First-principles data

compound; symmetry; system; method; net magnetic moment [μB/atom]; measured
Cu3Au-type MnNi3; -; -; GGA-PBEsol; 1.13; saturation moment per atom 1.1 μB (Cu3Au(L1_2) type, ordered, extrapolated to 0 K, highest reported value)
MnGa2S4; R3m, rhombohedral; ultrathin sheet, layer number N = 1; LDA; 0.62; -
Ni; -; thin film exposing the (110) face, thickness ~9 Å, Pd replacing the outermost Ni atoms; GGA-PBE; 0.58; -
FeB-type MnB; Pnma; (001) surface, 6.1 Å film; GGA-PBEsol; 0.77; -
PdNi; C2/m, monoclinic; (1 0 0) surface plane, slab thickness = 4.3 Å; LDA; 0.56; -
L12 Fe3Pd; -; (1 1 1) surface plane, slab thickness = 4.2 Å; r²SCAN+rVV10; 2.38; -
TaVSn2S8; -; ultrathin sheet; GGA-PBE; 0.12; -
Fe; -; (001) film, about 13 Å thick, with Ta for the outermost Fe; GGA-PBEsol; 1.65; -
CoRu; R-3m; (11-20) surface, 9.0 Å film; r²SCAN; 1.09; -
Ru2CoNi; Pmmm, orthorhombic; (1 1 0) surface plane, slab thickness = 8.4 Å; r²SCAN; 0.56; -
Rh; -; thin film exposing the (11-20) face, thickness ~8 Å, Co replacing the outermost Rh atoms; GGA-PBEsol; 1.07; -
CaMnFeAs2; I-4m2, tetragonal; (1 0 0) surface plane, slab thickness = 5.7 Å; LDA; 0.89; -